Within DFT-PBEsol, a (100) slab of Sr-Sc-Hf-Pt compound SrScHfPt2 in I-4m2 (4.5 Å thick film) is found to have a WF of 3.09 eV.

The (111) surface of RhNi3 in Pm-3m (4.1 Å film) was studied in DFT-PBEsol, where its WF equals 5.19 eV.

A (010) slab of Nb-Fe compound Nb8Fe in Fmmm (9.7 Å thick film) was studied in r²SCAN+rVV10, where its WF equals 4.04 eV.

The (100) surface of YAu in Cmcm (9.2 Å film) was studied in hybrid DFT (HSE06), where its WF equals 3.13 eV.

Within HSE12s, a (11-20) slab of Sc-Pd-Ga compound ScPd2Ga in P6_3/mmc (10.6 Å thick film) is found to have a WF of 4.15 eV.

A slab model of the (001) surface of Ca-Zn-Sn compound CaZnSn (about 8 Å thick, orientation given in the ordered crystal's axes, with lanthanum in place of the outermost calcium) was studied in HISS+SOC (remark: doubtful: this k-mesh is coarse for a metal), where its WF equals 2.47 eV.

Within DFT-PBEsol, a (100) slab of Co-Ni compound CoNi4 in C2/m (10.6 Å thick film) is found to have a WF of 4.90 eV.

A two-dimensional (2D) nanosheet of TaSn2S4Se2 was studied in hybrid DFT (HSE06), where its WF equals 5.45 eV.